Compound, Space group, System, Theory, Result
ordered Ba0.5Ca0.5TiO3, "Amm2, #38", "neutral O vacancy (3-fold site), 30-atom supercell", DFT (r2SCAN), mean outward relaxation of the nearest neighbours around the defect -0.004 Å; maximum host-atom displacement Δr_max 0.258 Å
AgGaSbCl, "R3m, #160", -, SevenNet-0 (machine-learned potential), E_form -0.34 eV atom⁻¹